Relaxed structures from a DFT study of O on As's site at the coherent twin boundary on (111) in GaAs (F-43m); a rotation twin

They can include metastable forms, forms that only their symmetry keeps from distorting, and reference structures, such as a clean host or a free molecule. Many lattices were held, and may come from another functional. Learned potentials proposed many of the starting structures, and made any amorphous part.

A periodic cell with the fault and a point defect at one site (119 As, 120 Ga and 1 O atoms, charge +1), relaxed in r2SCAN:
240
Lattice="12.0318 -6.9465 0 0 13.8931 0 0 0 32.7749" pbc="T T T"
As 10.02 -3.47 2.441
As 4.019 -0.005 2.432
As 8.03 -0.004 2.443
As 2.007 3.48 2.432
As 6.025 3.477 2.44
As 10.022 3.467 2.443
As 8.015 6.943 2.442
As 12.026 6.942 2.432
As 0 6.953 2.443
As 4.013 6.953 2.443
As 2.007 10.41 2.44
As 6.023 10.414 2.443
Ga 12.03 -4.63 3.217
Ga 6.028 -1.164 3.247
Ga 4.015 2.316 3.217
Ga 2.007 5.799 3.247
Ga 10.018 5.783 3.247
Ga 2.007 12.731 3.217
Ga 10.037 -1.157 3.268
Ga 8.021 2.307 3.268
Ga 12.028 2.321 3.268
Ga 6.009 5.79 3.268
Ga 4.018 9.267 3.268
Ga 8.025 9.253 3.268
As 11.989 -4.607 5.706
As 6.036 -1.169 5.703
As 10.039 -1.16 5.728
As 4.055 2.339 5.706
As 8.015 2.305 5.728
As 12.028 2.326 5.728
As 2.006 5.809 5.703
As 6.005 5.786 5.728
As 10.009 5.777 5.703
As 4.016 9.272 5.728
As 8.029 9.252 5.728
As 2.007 12.685 5.706
Ga 2.006 1.157 6.114
Ga 8.039 -2.325 6.548
Ga 8.007 4.621 6.547
Ga 2.007 8.122 6.548
Ga 4.048 -2.307 6.56
Ga 6.027 1.122 6.56
Ga 10.028 1.157 6.556
Ga 11.997 4.64 6.56
Ga 0.027 4.657 6.56
Ga 3.986 4.657 6.56
Ga 6.017 8.104 6.556
Ga 10.018 8.068 6.56
As 10.156 -5.801 9.02
As 8.036 -2.324 9.012
As 3.955 -2.197 9.02
As 5.885 1.147 9.02
As 10.026 1.158 9.022
As 0.075 4.524 9.02
As 3.936 4.523 9.02
As 8.007 4.622 9.012
As 2.005 8.121 9.012
As 6.016 8.103 9.022
As 0.056 11.696 9.02
O 2.002 1.159 9.474
Ga 8.084 -4.647 9.833
Ga 6.024 -1.163 9.836
Ga 10.071 -1.205 9.834
Ga 2.005 -0.834 9.849
Ga 0.278 2.153 9.85
Ga 3.729 2.153 9.849
Ga 7.957 2.3 9.834
Ga 5.971 5.741 9.833
Ga 2.005 5.798 9.835
Ga 10.018 5.783 9.836
Ga 0.018 9.324 9.833
Ga 3.992 9.324 9.834
As 6.015 -1.157 12.288
As 10.038 -1.161 12.28
As 2.006 -1.113 12.288
As 0.039 2.293 12.289
As 3.973 2.293 12.288
As 8.014 2.307 12.279
As 12.03 2.326 12.279
As 2.006 5.786 12.287
As 6.006 5.785 12.279
As 10.029 5.789 12.287
As 4.014 9.273 12.28
As 8.03 9.254 12.279
Ga 6.023 -3.471 13.102
Ga 10.039 -3.481 13.077
Ga 4.015 -0.003 13.142
Ga 8.023 -0.008 13.102
Ga 2.006 3.477 13.142
Ga 6.004 3.465 13.077
Ga 10.02 3.475 13.102
Ga 8.021 6.939 13.102
Ga 12.028 6.944 13.142
Ga 0.006 6.951 13.102
Ga 4.005 6.951 13.102
Ga 2.006 10.434 13.077
As 10.039 -3.481 15.538
As 6.005 3.466 15.537
As 2.006 10.433 15.537
As 6.022 -3.476 15.554
As 4.016 -0.003 15.582
As 8.027 -0.004 15.554
As 2.006 3.477 15.582
As 10.023 3.47 15.554
As 8.018 6.943 15.554
As 12.029 6.944 15.582
As 0.002 6.951 15.554
As 4.011 6.951 15.554
Ga 8.031 -2.321 16.366
Ga 12.029 -2.311 16.38
Ga 2.006 1.157 16.39
Ga 6.024 1.158 16.38
Ga 10.028 1.157 16.377
Ga 4.016 4.636 16.38
Ga 8.013 4.625 16.366
Ga 12.03 4.624 16.38
Ga 2.006 8.114 16.366
Ga 6.017 8.103 16.377
Ga 10.021 8.104 16.38
Ga 4.014 11.57 16.38
As 10.025 -5.788 18.831
As 8.027 -2.319 18.822
As 2.007 1.157 18.839
As 6.021 1.158 18.831
As 10.028 1.157 18.83
As -0.001 4.632 18.831
As 4.015 4.632 18.831
As 8.019 4.628 18.822
As 2.007 8.108 18.822
As 6.018 8.103 18.83
As 0.002 11.573 18.831
As 4.013 11.573 18.831
Ga 8.021 -4.631 19.65
Ga 6.021 -1.161 19.642
Ga 10.026 -1.158 19.65
Ga -0.001 2.315 19.65
Ga 4.014 2.316 19.65
Ga 8.025 2.315 19.649
Ga 2.007 5.791 19.642
Ga 6.019 5.788 19.649
Ga 10.025 5.786 19.642
Ga 0.002 9.259 19.649
Ga 4.012 9.259 19.649
Ga 2.007 12.732 19.65
As 8.023 -4.632 22.102
As 6.02 -1.16 22.097
As 10.028 -1.159 22.102
As 0.001 2.314 22.102
As 4.014 2.314 22.102
As 8.025 2.314 22.102
As 2.008 5.788 22.097
As 6.019 5.787 22.102
As 10.028 5.786 22.097
As 0.003 9.259 22.102
As 4.013 9.259 22.102
As 2.008 12.732 22.102
Ga 6.018 -3.475 22.923
Ga 10.028 -3.475 22.924
Ga 4.014 -0.003 22.922
Ga 8.023 -0.002 22.923
Ga 2.008 3.473 22.922
Ga 6.019 3.472 22.924
Ga 10.029 3.472 22.923
Ga 0.002 6.944 22.923
Ga 4.013 6.944 22.923
Ga 8.024 6.945 22.923
Ga 2.008 10.417 22.924
Ga 0.001 13.89 22.922
As 6.019 -3.475 25.393
As 10.03 -3.475 25.393
As 0.003 -0.002 25.392
As 4.014 -0.002 25.392
As 8.024 -0.002 25.393
As 2.009 3.472 25.392
As 6.019 3.471 25.393
As 10.03 3.472 25.393
As 0.003 6.944 25.393
As 4.014 6.944 25.393
As 8.025 6.945 25.393
As 2.009 10.418 25.393
Ga 8.025 -4.633 26.21
Ga 2.009 -1.16 26.21
Ga 6.02 -1.16 26.211
Ga 10.03 -1.159 26.21
Ga 0.004 2.314 26.21
Ga 4.015 2.314 26.209
Ga 8.025 2.314 26.21
Ga 2.009 5.787 26.211
Ga 6.02 5.787 26.21
Ga 10.03 5.787 26.211
Ga 0.004 9.26 26.21
Ga 4.014 9.26 26.21
As 8.024 -4.633 28.666
As 2.008 -1.161 28.667
As 6.019 -1.16 28.668
As 10.029 -1.16 28.666
As 0.003 2.314 28.667
As 4.015 2.314 28.666
As 8.025 2.314 28.666
As 2.008 5.787 28.667
As 6.02 5.787 28.666
As 10.029 5.787 28.667
As 0.003 9.259 28.666
As 4.013 9.259 28.666
Ga 10.029 -5.79 29.479
Ga 4.014 -2.319 29.479
Ga 8.025 -2.318 29.481
Ga 2.009 1.156 29.476
Ga 6.021 1.156 29.479
Ga 10.03 1.156 29.479
Ga 0.003 4.63 29.479
Ga 4.015 4.63 29.479
Ga 8.024 4.629 29.48
Ga 2.009 8.103 29.48
Ga 6.019 8.102 29.479
Ga 0.003 11.574 29.479
As 8.024 -2.317 31.941
As 2.008 1.156 31.937
As 6.022 1.156 31.94
As 10.029 1.156 31.938
As 0.001 4.632 31.94
As 4.015 4.632 31.94
As 8.024 4.63 31.941
As 2.008 8.102 31.941
As 6.018 8.103 31.938
As 10.026 8.102 31.94
As 0.001 11.573 31.94
As 4.015 11.573 31.94
Ga 4.015 -0.002 32.743
Ga 2.008 3.474 32.743
Ga 0.001 13.891 32.743
Ga 6.021 -3.478 32.756
Ga 10.03 -3.475 32.751
Ga 8.028 -0.002 32.756
Ga 6.019 3.472 32.751
Ga 10.027 3.469 32.756
Ga 0.001 6.949 32.756
Ga 4.015 6.949 32.756
Ga 8.02 6.945 32.756
Ga 2.008 10.418 32.751

A periodic cell with the fault and a point defect at one site (119 As, 120 Ga and 1 O atoms, charge +1), relaxed in r2SCAN:
240
Lattice="12.0318 -6.9465 0 0 13.8931 0 0 0 32.7749" pbc="T T T"
As 4.011 -0.047 2.417
As 8.029 -0.005 2.431
As 1.965 3.496 2.417
As 6.057 3.496 2.417
As 12.025 6.942 2.431
As 4.011 6.954 2.431
As 6.019 -3.467 2.453
As 10.031 -3.479 2.453
As 10.023 3.467 2.453
As 0.007 6.945 2.453
As 8.015 6.945 2.453
As 2.003 10.425 2.453
Ga 4.012 2.315 2.828
Ga 12.025 -4.654 3.275
Ga 8.022 -4.631 3.278
Ga 6.04 -1.153 3.276
Ga 10.032 -1.161 3.263
Ga 8.029 2.292 3.275
Ga 2.022 5.806 3.276
Ga 6.001 5.806 3.275
Ga 10.023 5.786 3.262
Ga 0.001 9.261 3.278
Ga 4.011 9.267 3.263
Ga 1.983 12.74 3.275
As 8.021 -4.631 5.73
As 10.007 -1.147 5.711
As 2.081 -1.047 5.722
As 5.94 -1.047 5.722
As 0.134 2.325 5.722
As 7.887 2.325 5.722
As 2.064 5.667 5.722
As 5.958 5.667 5.722
As 10.046 5.799 5.71
As 4.011 9.239 5.711
As 0 9.262 5.73
O 4.011 2.315 6.179
Ga 10.094 -5.773 6.543
Ga 7.974 -2.266 6.543
Ga 12.02 -2.309 6.529
Ga 9.96 1.173 6.543
Ga 8.035 4.638 6.529
Ga 2.026 8.038 6.543
Ga 5.997 8.038 6.543
Ga 0.048 11.628 6.543
Ga 4.011 11.563 6.529
Ga 2.289 1.321 6.567
Ga 5.733 1.321 6.567
Ga 4.011 4.303 6.567
As 10.039 -5.782 9.003
As 8.007 -2.307 9.003
As 12.019 -2.309 8.995
As 2.046 1.181 9.018
As 5.973 1.181 9.018
As 10.011 1.164 9.003
As 4.01 4.582 9.018
As 8.032 4.637 8.995
As 2.005 8.088 9.003
As 6.014 8.088 9.003
As 0.012 11.585 9.003
As 4.01 11.564 8.995
Ga 2.019 -1.155 9.819
Ga 5.999 -1.155 9.819
Ga 10.015 -1.153 9.826
Ga 0.009 2.326 9.819
Ga 8.009 2.326 9.819
Ga 12.03 2.315 9.814
Ga 1.999 5.773 9.819
Ga 6.019 5.773 9.819
Ga 10.035 5.794 9.826
Ga 4.009 9.25 9.826
Ga 8.02 9.261 9.814
Ga 4.009 2.315 9.932
As 8.02 -4.631 12.267
As 2.007 -1.152 12.272
As 6.012 -1.153 12.272
As 10.023 -1.157 12.274
As 0.005 2.316 12.272
As 8.014 2.315 12.272
As 12.03 2.315 12.267
As 2.007 5.783 12.272
As 6.012 5.783 12.272
As 10.027 5.79 12.274
As 4.009 9.26 12.274
As 4.009 2.315 12.352
Ga 6.015 -3.472 13.089
Ga 10.026 -3.475 13.089
Ga 0 0.001 13.095
Ga 4.009 -0.012 13.119
Ga 8.018 0.001 13.095
Ga 1.994 3.479 13.119
Ga 6.024 3.479 13.119
Ga 10.024 3.472 13.089
Ga 0 6.946 13.089
Ga 4.009 6.944 13.095
Ga 8.018 6.946 13.089
Ga 2.003 10.421 13.089
As 6.015 -3.473 15.544
As 10.025 -3.473 15.544
As 0 0.001 15.548
As 8.019 0.001 15.548
As 10.025 3.474 15.544
As -0.001 6.947 15.544
As 4.009 6.946 15.548
As 8.02 6.947 15.544
As 2.004 10.42 15.544
As 4.009 -0.005 15.566
As 1.999 3.477 15.566
As 6.02 3.477 15.566
Ga 10.024 -5.788 16.364
Ga 8.019 -2.316 16.364
Ga 12.025 -2.312 16.373
Ga 2.002 1.157 16.374
Ga 6.016 1.157 16.374
Ga 10.026 1.159 16.364
Ga 4.009 4.633 16.374
Ga 8.025 4.634 16.373
Ga 2.003 8.105 16.364
Ga 6.015 8.105 16.364
Ga -0.001 11.577 16.364
Ga 4.009 11.572 16.373
As 10.026 -5.788 18.82
As 8.021 -2.315 18.82
As 12.028 -2.313 18.826
As 2.004 1.158 18.827
As 6.016 1.158 18.827
As 10.026 1.159 18.82
As 4.01 4.633 18.827
As 8.024 4.634 18.826
As 2.004 8.105 18.82
As 6.016 8.105 18.82
As 0 11.578 18.82
As 4.01 11.575 18.826
Ga 8.02 -4.63 19.637
Ga 12.029 -4.63 19.639
Ga 6.016 -1.159 19.64
Ga 10.023 -1.156 19.64
Ga 4.01 2.316 19.641
Ga 8.022 2.317 19.639
Ga 2.003 5.791 19.64
Ga 6.016 5.791 19.639
Ga 10.028 5.791 19.64
Ga -0.001 9.263 19.637
Ga 4.01 9.26 19.64
Ga 2.004 12.734 19.639
As 8.022 -4.63 22.093
As 2.006 -1.158 22.095
As 6.017 -1.158 22.095
As 10.026 -1.156 22.095
As 0 2.317 22.095
As 4.011 2.317 22.096
As 8.023 2.317 22.095
As 2.005 5.791 22.095
As 6.017 5.791 22.095
As 10.029 5.791 22.094
As 0.001 9.263 22.093
As 4.011 9.261 22.095
Ga 6.016 -3.474 22.914
Ga 10.026 -3.472 22.914
Ga 0.001 0.001 22.916
Ga 4.011 0 22.914
Ga 8.021 0.001 22.916
Ga 2.004 3.475 22.914
Ga 6.017 3.475 22.914
Ga 10.028 3.475 22.914
Ga -0.001 6.948 22.915
Ga 4.011 6.947 22.916
Ga 8.023 6.948 22.914
Ga 2.006 10.419 22.914
As 6.017 -3.474 25.386
As 10.027 -3.471 25.386
As 0.002 0.001 25.388
As 4.012 -0.001 25.386
As 8.022 0.001 25.388
As 2.006 3.475 25.386
As 6.019 3.475 25.386
As 10.03 3.475 25.386
As 0 6.948 25.386
As 4.012 6.947 25.388
As 8.024 6.948 25.386
As 2.007 10.419 25.386
Ga 8.023 -4.63 26.203
Ga 2.007 -1.159 26.201
Ga 6.018 -1.159 26.201
Ga 10.028 -1.156 26.204
Ga 0 2.318 26.201
Ga 4.013 2.317 26.197
Ga 8.025 2.318 26.201
Ga 2.006 5.791 26.201
Ga 6.02 5.791 26.201
Ga 10.029 5.79 26.203
Ga 0.002 9.263 26.203
Ga 4.013 9.263 26.203
As 8.023 -4.631 28.662
As 12.029 -4.63 28.66
As 6.019 -1.162 28.66
As 10.026 -1.157 28.663
As 4.012 2.316 28.654
As 8.027 2.316 28.66
As 2.004 5.792 28.66
As 6.02 5.792 28.66
As 10.03 5.79 28.662
As 0.001 9.262 28.662
As 4.012 9.26 28.663
As 2.005 12.732 28.66
Ga 10.025 -5.788 29.478
Ga 4.012 -2.317 29.471
Ga 8.024 -2.318 29.478
Ga 2.005 1.157 29.459
Ga 6.02 1.157 29.459
Ga 10.031 1.158 29.478
Ga 0 4.632 29.471
Ga 4.012 4.634 29.459
Ga 8.024 4.632 29.471
Ga 2.006 8.107 29.478
Ga 6.019 8.107 29.478
Ga 0 11.575 29.478
As 8.027 -2.32 31.941
As 12.023 -2.31 31.936
As 1.999 1.153 31.921
As 6.024 1.153 31.921
As 10.033 1.155 31.941
As 4.012 4.639 31.921
As 8.032 4.636 31.935
As 12.028 4.627 31.941
As 2.005 8.11 31.941
As 6.018 8.11 31.941
As 10.022 8.102 31.941
As 4.011 11.566 31.936
Ga 4.012 -0.003 32.704
Ga 8.029 -0.004 32.747
Ga 2.004 3.474 32.704
Ga 6.02 3.474 32.704
Ga 12.026 6.943 32.747
Ga 4.012 6.953 32.747
Ga 6.023 -3.469 32.766
Ga 10.029 -3.481 32.766
Ga 10.026 3.466 32.765
Ga 0.008 6.949 32.766
Ga 8.015 6.949 32.765
Ga 2.001 10.424 32.766

A periodic cell with the fault and a point defect at one site (119 As, 120 Ga and 1 O atoms, charge +1), relaxed in r2SCAN:
240
Lattice="12.0318 -6.9465 0 0 13.8931 0 0 0 32.7749" pbc="T T T"
Ga 6.018 3.474 0.004
Ga 4.028 0.059 0.057
Ga 2.065 3.459 0.057
As 6.036 -3.463 2.444
As 10.054 -3.461 2.447
As 0.011 0.006 2.432
As 8.032 0.009 2.445
As 10.064 3.485 2.433
As 0.019 6.959 2.444
As 4.024 6.951 2.446
As 8.05 6.973 2.433
As 2.03 10.438 2.447
As 6.048 3.492 2.48
As 4.037 0.091 2.562
As 2.097 3.45 2.562
Ga 2.02 -1.131 3.236
Ga 10.042 -1.143 3.249
Ga 0.03 2.315 3.236
Ga 8.065 2.333 3.24
Ga 6.053 5.818 3.24
Ga 10.04 5.796 3.25
Ga 4.032 9.267 3.25
Ga 8.043 -4.613 3.261
Ga 6.024 -1.155 3.262
Ga 2.012 5.794 3.262
Ga 0.027 9.272 3.261
Ga 4.138 2.389 3.565
O 4.416 2.549 5.561
As 7.974 -4.599 5.716
As 11.982 -4.61 5.698
As 10.022 -1.165 5.704
As 5.949 -1.043 5.706
As 8.008 2.341 5.685
As 2.072 5.673 5.706
As 6.031 5.764 5.685
As 10.039 5.796 5.705
As 0.005 9.205 5.716
As 4.002 9.262 5.704
As 1.999 12.681 5.698
Ga 5.849 1.382 6.374
Ga 4.121 4.373 6.373
Ga 7.978 -2.251 6.544
Ga 9.994 1.137 6.543
Ga 8.042 4.643 6.519
Ga 2.04 8.034 6.544
Ga 5.982 8.086 6.543
Ga 4.023 -2.319 6.557
Ga 0.003 4.643 6.557
Ga 12.004 4.577 6.555
Ga 9.966 8.107 6.555
Ga 1.625 0.938 6.7
As 5.942 1.189 8.884
As 4.001 4.551 8.884
As 7.989 -2.317 9.002
As 12.004 -2.323 9.011
As 9.988 1.145 9.002
As 8.014 4.627 8.983
As 12.006 4.604 9.014
As 1.988 8.077 9.002
As 5.986 8.077 9.002
As 9.99 8.096 9.014
As 3.991 11.556 9.012
As 1.971 1.137 9.071
Ga 9.993 -1.164 9.833
Ga 5.984 -1.134 9.781
Ga 7.968 2.31 9.783
Ga 12.004 2.283 9.828
Ga 2.01 5.748 9.781
Ga 5.985 5.745 9.783
Ga 10.006 5.777 9.837
Ga 3.988 9.236 9.834
Ga 7.979 9.254 9.828
Ga 11.976 -4.627 9.851
Ga 4.012 2.316 9.85
Ga 1.981 12.684 9.851
As 5.995 -1.147 12.244
As 7.985 2.3 12.244
As 2.004 5.765 12.244
As 5.984 5.765 12.244
As 12.004 -4.643 12.294
As 10.005 -1.17 12.28
As 3.98 2.298 12.289
As 12.01 2.295 12.276
As 10.003 5.775 12.281
As 3.989 9.249 12.28
As 7.993 9.253 12.276
As 1.981 12.717 12.294
Ga 9.996 -3.483 13.106
Ga 3.993 -0.019 13.102
Ga 7.998 -0.006 13.092
Ga 12.024 -0.024 13.082
Ga 1.98 3.467 13.102
Ga 5.994 3.461 13.093
Ga 9.995 3.452 13.083
Ga 3.994 6.929 13.092
Ga 7.987 6.93 13.083
Ga 12.005 6.931 13.108
Ga 1.982 10.398 13.106
Ga 5.991 10.425 13.082
As 8.004 -0.007 15.545
As 12.022 -0.015 15.54
As 5.998 3.463 15.547
As 10.005 3.46 15.54
As 3.996 6.935 15.545
As 7.999 6.935 15.54
As 5.998 10.419 15.54
As 10.007 -3.482 15.556
As 3.995 -0.01 15.553
As 1.989 3.465 15.553
As 12.013 6.936 15.557
As 1.988 10.407 15.556
Ga 8.002 -2.321 16.372
Ga 12.015 -2.325 16.374
Ga 1.989 1.149 16.373
Ga 6.001 1.149 16.372
Ga 10.015 1.146 16.363
Ga 3.996 4.622 16.372
Ga 8.004 4.621 16.369
Ga 12.011 4.617 16.37
Ga 1.991 8.09 16.371
Ga 5.999 8.1 16.363
Ga 10.004 8.093 16.37
Ga 3.994 11.568 16.374
As 8.01 -2.32 18.827
As 12.022 -2.321 18.829
As 1.995 1.152 18.827
As 6.006 1.153 18.827
As 10.018 1.151 18.821
As 4.001 4.626 18.827
As 8.01 4.625 18.825
As 12.019 4.623 18.825
As 1.996 8.097 18.826
As 6.006 8.101 18.821
As 10.013 8.097 18.825
As 4 11.572 18.829
Ga 12.02 -4.638 19.645
Ga 6.006 -1.162 19.649
Ga 10.016 -1.162 19.646
Ga 4.001 2.31 19.647
Ga 8.013 2.309 19.644
Ga 12.022 2.308 19.646
Ga 1.996 5.783 19.648
Ga 6.006 5.786 19.644
Ga 10.016 5.783 19.647
Ga 4.001 9.256 19.646
Ga 8.01 9.258 19.646
Ga 1.993 12.729 19.645
As 12.027 -4.634 22.101
As 6.013 -1.158 22.104
As 10.022 -1.159 22.102
As 4.007 2.314 22.102
As 8.018 2.312 22.101
As 12.028 2.313 22.102
As 2.003 5.787 22.104
As 6.011 5.789 22.101
As 10.022 5.787 22.103
As 4.007 9.26 22.102
As 8.017 9.261 22.102
As 2 12.734 22.101
Ga 10.024 -3.475 22.926
Ga 4.007 -0.001 22.925
Ga 8.019 -0.002 22.931
Ga 12.029 -0.002 22.926
Ga 2.002 3.472 22.925
Ga 6.013 3.472 22.924
Ga 10.023 3.471 22.926
Ga 4.007 6.947 22.931
Ga 8.017 6.945 22.926
Ga 12.028 6.945 22.928
Ga 2.002 10.419 22.926
Ga 6.012 10.419 22.927
As 6.019 -3.469 25.398
As 10.031 -3.472 25.398
As 0.003 0.002 25.401
As 4.015 0.003 25.397
As 8.029 0 25.405
As 2.01 3.476 25.397
As 6.02 3.476 25.397
As 10.028 3.475 25.398
As 0.004 6.948 25.398
As 8.023 6.949 25.398
As 4.014 6.954 25.405
As 2.008 10.424 25.398
Ga 8.025 -4.628 26.214
Ga 2.012 -1.153 26.218
Ga 6.02 -1.154 26.219
Ga 10.037 -1.159 26.225
Ga 0.007 2.319 26.218
Ga 4.015 2.319 26.215
Ga 8.024 2.318 26.219
Ga 2.01 5.791 26.219
Ga 6.019 5.791 26.219
Ga 10.028 5.79 26.217
Ga 0.004 9.265 26.214
Ga 4.015 9.273 26.225
As 8.031 -4.625 28.671
As 6.028 -1.15 28.679
As 10.05 -1.16 28.687
As 2.018 -1.148 28.678
As 0.015 2.322 28.678
As 4.022 2.322 28.674
As 8.03 2.32 28.679
As 2.018 5.796 28.679
As 6.023 5.795 28.679
As 10.031 5.792 28.676
As 0.01 9.268 28.671
As 4.021 9.284 28.688
Ga 10.038 -5.782 29.481
Ga 4.023 -2.289 29.516
Ga 8.037 -2.31 29.488
Ga 2.022 1.168 29.494
Ga 6.024 1.164 29.494
Ga 10.039 1.161 29.487
Ga 0.029 4.629 29.516
Ga 4.02 4.635 29.494
Ga 8.026 4.634 29.498
Ga 2.018 8.116 29.488
Ga 6.025 8.114 29.487
Ga 0.011 11.585 29.481
As 10.043 -5.778 31.939
As 8.043 -2.308 31.948
As 10.046 1.162 31.946
As 2.023 8.119 31.948
As 6.029 8.119 31.947
As 0.018 11.586 31.939
As 4.029 -2.27 31.991
As 2.026 1.169 31.964
As 6.032 1.167 31.96
As 0.049 4.624 31.991
As 4.027 4.64 31.96
As 8.028 4.635 31.964
Ga 0.014 0.008 32.748
Ga 6.034 -3.458 32.761
Ga 10.05 -3.465 32.761
Ga 8.041 0.007 32.763
Ga 10.048 3.481 32.751
Ga 0.023 6.954 32.761
Ga 4.026 6.961 32.763
Ga 8.038 6.961 32.751
Ga 2.024 10.436 32.761
